Crystal, Space group, Functional, Volume [Å³ per atom]
BaSr2Pd, Pnna, r2SCAN, 46.5
Ba5SrAg4, C2/m, r2SCAN, 39.5
Ca6MgAl2, Immm, r2SCAN, 33.9
CaMgZnF6, P-31c, r2SCAN, 12.7
Cr3TeI7, P3m1, r²SCAN+U+rVV10, 32.7
As8Se9, R-3m, r²SCAN+rVV10, 23.0
PbGe4Se5, C2/m, r2SCAN, 23.8
Sr6GaSi2, Immm, r2SCAN, 35.7
Au2In3Al, P-4m2, r2SCAN, 22.2
Zr5Ru6Sn, Immm, r2SCAN, 17.1
La2RuPd, P4/mmm, r2SCAN, 23.5
Y6FeAl2, P-62m, r2SCAN, 26.9